With rev-vdW-DF2, we obtain for CH2 precursor or reactant on an unpassivated cubic TaN (100) surface, distorted (adsorbed as the whole molecule, 0.65 per square nanometre) (remark: the thin slab distorts; the surface is metastable, as it has a lower form) a shortest bond from adsorbate C to surface Ta of 2.23 Å.